DFT results

With DFT (PBEsol), we obtain for the (0001) facet of Al1 Cu3 (P63/mmc, no. 194) (8.4 Å slab) a work function of 4.81 eV.
Calculations on the (110) facet of H1 Hf1 N1 (F-43m, no. 216) (10.4 Å slab) with sX-LDA yield a calculated smallest direct gap of 2.343 eV.